r²SCAN predicts that Zr10C9 [C2/c] has an elastic constant (C11) of 409 GPa, an elastic constant (C12) of 105 GPa, an elastic constant (C13) of 106 GPa, an elastic constant (C22) of 413 GPa, an elastic constant (C23) of 102 GPa and an elastic constant (C33) of 415 GPa.
r2SCAN+U+rVV10 gives monoclinic Li2MnNpCl8 [P2/m] a net magnetic moment of 0.00 μB per atom.